{"formula": "Ca2AuSb", "sg": "Fm-3m", "case": "non-spin-polarized", "xc": "r2SCAN+rVV10", "mass density [g/cm3]": 6.42, "crystal binding energy relative to isolated atoms [eV atom⁻¹]": 3.77}